Calculated properties

Q: What does r2SCAN+rVV10 give for interstitial H at the coincidence interface of tetragonal MoSi2(110) with two sheets of graphene (a single solute atom per 0.71 nm², 4:13 in-plane cell ratio, misoriented by 13.9°, graphene strained 2.1%/1.8%) (remark: not checked against measurements; an idealized interface, with no sites tried inside the graphene)?
A: The free-surface segregation energy from an interstitial site in bulk MoSi2 (negative if bound) (solute on the graphene fracture surface) is 0.12 eV.

Task: estimate the r²SCAN result for interstitial N at the coincidence interface of tetragonal MoSi2(110) with TiN(001) (one solute atom per 1.06 nm², matched at 6:12 surface cells, rotated by 1.7°, TiN strained by 2.7% and -3.8%) (remark: not checked against measurements; an idealized interface, with no sites tried inside the TiN).
Answer: free-surface segregation energy from an interstitial site in bulk MoSi₂ (negative if bound), solute on the TiN fracture surface -1.97 eV